Calculated properties

Formula; System; Theory; Remark; E(+2/+1) − EV in terms of the 4H-SiC valence band edge [eV]; E(+1/0) − EV in terms of the 4H-SiC valence band edge [eV]; E(0/-2) − EV in terms of the 4H-SiC valence band edge [eV]
Si vacancy near the interface of nitrided SiO2 on 4H-SiC(11-20); d = 2.2 Å into 4H-SiC from interface 1; hybrid DFT (HSE06); "one site in one model; the defect moves or rebonds away from this site; includes a wider rearrangement of the stack; this method missed its lab check"; 1.22; 1.76; 2.34